formula & system & functional & remark & result \\
\hline
amorphous InGaZnO4 (cooled at 270 K/ps) & Zn atom (bonded to 3 O; to 4 O without the defect; 2.15 Å from the defect) at an O vacancy holding one H (charge -1; as H on metal; the missing O was bonded to 2 In and 1 Ga; nearest metals Zn at 1.5 Å, In at 1.9 Å, Zn at 2.1 Å, Zn at 2.6 Å and Ga at 3.0 Å) & r²SCAN & such values missed their lab check; a learned potential made the glass; metals trap two of the electrons, and in HSE06 such forms are almost never as stable as charge +1; includes a lasting rearrangement of the glass; the sign means little, as η is near 1 & C_Q(⁶⁷Zn) 46.1 MHz; quadrupolar asymmetry parameter η$_{Q}$ 0.97 \\
amorphous In-Ga-Zn-O (In:Ga:Zn = 1:1:4) & Zn atom (bonded to 4 O; 3.23 Å from the defect) at an O vacancy holding two H (charge 0; as two H on metals; the missing O was bonded to 2 Ga and 1 Zn; nearest metals Zn at 1.9 Å, Ga at 1.9 Å, Ga at 2.1 Å, Ga at 3.0 Å and Ga at 3.1 Å) & LAK on r2SCAN geometries & such values missed their lab check; a learned potential made the glass; includes a lasting rearrangement of the glass & C_Q(⁶⁷Zn) 26.8 MHz \\
amorphous InZnO_x (In/Zn = 1/3) & Zn atom (bonded to 5 O at 1.92 to 2.17 Å), defect-free, quenched sample 3 & r2SCAN with semicore states & such values missed their lab check; a learned potential made the glass & C_Q(⁶⁷Zn) -10.1 MHz \\
amorphous In-Ga-Zn-O (In:Ga:Zn = 4:2:3) & Zn atom (bonded to 5 O; 3.66 Å from the defect) at interstitial H (charge +1; as a hydroxyl; nearest metals Zn at 2.3 Å, In at 2.4 Å, Ga at 2.5 Å, Zn at 2.7 Å and In at 3.0 Å) & r²SCAN & such values missed their lab check; a learned potential made the glass; includes a lasting rearrangement of the glass; the sign means little, as η is near 1 & C_Q(⁶⁷Zn) -6.8 MHz; quadrupolar asymmetry parameter η$_{Q}$ 0.99 \\
amorphous In-Ga-Zn-O (In:Ga:Zn = 3:1:2) & Zn atom (bonded to 4 O at 1.91 to 2.06 Å), defect-free, quenched sample 2 & LAK on r2SCAN geometries & such values missed their lab check; a learned potential made the glass & C_Q(⁶⁷Zn) 25.7 MHz \\
amorphous In-Ga-Zn-O (In:Ga:Zn = 3:1:1) & Zn atom (bonded to 4 O at 1.87 to 2.12 Å), defect-free, quenched sample 3 & r²SCAN & such values missed their lab check; a learned potential made the glass & C_Q(⁶⁷Zn) -31.1 MHz; quadrupolar asymmetry parameter η$_{Q}$ 0.49 \\
amorphous In-Ga-Zn-O (In:Ga:Zn = 1:3:2) & Zn atom (bonded to 4 O; 2.54 Å from the defect) at interstitial H (charge -1; as a hydroxyl; nearest metals Zn at 2.5 Å, In at 2.7 Å, Ga at 2.8 Å, In at 2.8 Å and In at 3.0 Å) & r²SCAN & such values missed their lab check; a learned potential made the glass; metals trap two of the electrons, and in HSE06 such forms are almost never as stable as charge +1; includes a lasting rearrangement of the glass & C_Q(⁶⁷Zn) -20.1 MHz; quadrupolar asymmetry parameter η$_{Q}$ 0.65 \\
amorphous InZnO_x (In/Zn = 1/5) & Zn atom (bonded to 4 O; 2.42 Å from the defect) at interstitial H (charge -1; as H on metal; nearest metals Zn at 1.6 Å, Zn at 1.9 Å, Zn at 2.4 Å, Zn at 2.4 Å and Zn at 2.9 Å) & r²SCAN & such values missed their lab check; a learned potential made the glass; usually not the lowest form at this charge & C_Q(⁶⁷Zn) -16.3 MHz; quadrupolar asymmetry parameter η$_{Q}$ 0.53 \\
amorphous In-Ga-Zn-O (In:Ga:Zn = 2:1:1) & Zn atom (bonded to 5 O; 3.51 Å from the defect) at an O vacancy holding one H (charge -1; as H on metal; the missing O was bonded to 3 In and 1 Zn; nearest metals Zn at 1.9 Å, In at 2.2 Å, In at 2.2 Å, In at 2.8 Å and Zn at 3.5 Å) & LAK on r2SCAN geometries & such values missed their lab check; a learned potential made the glass; it may ionize in a larger cell; metals trap two of the electrons, and in HSE06 such forms are almost never as stable as charge +1 & C_Q(⁶⁷Zn) -12.5 MHz \\
amorphous In-Ga-Zn-O (In:Ga:Zn = 2:1:3) & Zn atom (bonded to 4 O at 1.91 to 2.03 Å), defect-free, quenched sample 1 & r²SCAN & such values missed their lab check; a learned potential made the glass & C_Q(⁶⁷Zn) 23.6 MHz; quadrupolar asymmetry parameter η$_{Q}$ 0.53 \\
amorphous In-Ga-Zn-O (In:Ga:Zn = 5:1:6) & Zn atom (bonded to 5 O at 2.02 to 2.22 Å), defect-free, quenched sample 2 & r2SCAN with semicore states & such values missed their lab check; a learned potential made the glass & C_Q(⁶⁷Zn) 26.3 MHz \\
amorphous GaZnO_x (Ga/Zn = 1/5) & Zn atom (bonded to 5 O; to 4 O without the defect; 3.55 Å from the defect) at an O vacancy (charge +2; the missing O was bonded to 1 Ga and 3 Zn; nearest metals Zn at 2.3 Å, Zn at 2.4 Å, Ga at 2.7 Å, Zn at 2.7 Å and Zn at 3.2 Å) & r²SCAN & such values missed their lab check; a learned potential made the glass; the sign means little, as η is near 1 & C_Q(⁶⁷Zn) 16.6 MHz; quadrupolar asymmetry parameter η$_{Q}$ 0.92 \\
amorphous In-Ga-Zn-O (In:Ga:Zn = 1:1:2) & Zn atom (bonded to 4 O; 3.95 Å from the defect) at interstitial H (charge -1; as H on metal; nearest metals Ga at 1.6 Å, Zn at 2.1 Å, Zn at 3.0 Å, In at 3.2 Å and Zn at 3.3 Å) & LAK on r2SCAN geometries & such values missed their lab check; a learned potential made the glass; usually not the lowest form at this charge; includes a lasting rearrangement of the glass & C_Q(⁶⁷Zn) -23.9 MHz \\
amorphous GaZnO_x (Ga/Zn = 5/1) & Zn atom (bonded to 4 O; to 5 O without the defect; 2.21 Å from the defect) at an O vacancy (charge 0; the missing O was bonded to 2 Ga and 2 Zn; nearest metals Zn at 1.6 Å, Ga at 1.6 Å, Zn at 2.2 Å, Ga at 2.3 Å and Ga at 3.2 Å) & r²SCAN & such values missed their lab check; a learned potential made the glass & C_Q(⁶⁷Zn) 13.9 MHz; quadrupolar asymmetry parameter η$_{Q}$ 0.66 \\
amorphous In-Ga-Zn-O (In:Ga:Zn = 1:2:1) & Zn atom (bonded to 4 O; to 5 O without the defect; 3.29 Å from the defect) at an O vacancy holding two H (charge 0; as two H on metals; the missing O was bonded to 1 In, 2 Ga and 1 Zn; nearest metals Zn at 1.9 Å, Ga at 2.0 Å, In at 2.2 Å, Ga at 3.0 Å and Ga at 3.2 Å) & LAK on r2SCAN geometries & such values missed their lab check; a learned potential made the glass; includes a lasting rearrangement of the glass; the sign means little, as η is near 1 & C_Q(⁶⁷Zn) 20.8 MHz \\
amorphous In-Ga-Zn oxide (In:Ga:Zn = 2:1:2) & Zn atom (bonded to 4 O at 1.87 to 2.16 Å), defect-free, quenched sample 4 & r²SCAN & such values missed their lab check; a learned potential made the glass; the sign means little, as η is near 1 & C_Q(⁶⁷Zn) 26.2 MHz; quadrupolar asymmetry parameter η$_{Q}$ 0.98 \\